## Sr2FeOsO6 [Fm-3m]
r2SCAN+U results
largest atomic moment: 3.95 μB
magnetisation: 0.00 T
lead of parallel spins over the best other order: -122 meV per magnetic atom

## Ag2RuSbO6 [C2]
DFT (r2SCAN) results
volume: 13.6 Å³ per atom